DFT results

We ran r2SCAN+rVV10 on the reaction As-Se + HF → As-F + H-Se of one molecule with one As-Se bond in a-As2Se3 (at one 2.49 Å bond picked for a low transition state, with the attacked As bonded to 3 Se, and the leaving Se to 2 As at an angle of 90° to the bond, with the molecule beside it, before it reacts) (remark: a learned potential made the glass) and found that its As–Se distance for the scissile bond (attacked to departing atom) is 2.64 angstrom, its interatomic distance from the attacked As center to the F of the reacting molecule is 3.30 angstrom, its separation of the migrating hydrogen from the molecule-derived fluorine is 0.97 angstrom and its d(Se_leaving–H_transferred) is 2.14 angstrom.